When PrNiGe (space group I4_1md, No. 109) is calculated with PBE, the cell volume per atom is 21 Å^3/atom.

We ran r2SCAN on K2FeIO6 (space group P-31c, No. 163) and found that its cell volume per atom is 15 Å^3/atom.

When NbS2Cl2 (space group C2/m, No. 12) is calculated with PBE, the cell volume per atom is 27 Å^3/atom.

We ran r2SCAN on Mn6Co6BP5 (space group P-62m, No. 189) and found that its cell volume per atom is 11 Å^3/atom.

When half-Heusler TaIrGe is calculated with r2SCAN, the cell volume per atom is 18 Å^3/atom.

We ran r2SCAN on neptunium dodecaboride (NpB12) (space group Fm-3m, No. 225) and found that its cell volume per atom is 8 Å^3/atom.

When ZrVS2 (space group P6_3/mmc, No. 194) is calculated with r2SCAN, the cell volume per atom is 17 Å^3/atom.

When Zr3Ni2AuAl3 (space group P-62m, No. 189) is calculated with r2SCAN, the cell volume per atom is 17 Å^3/atom.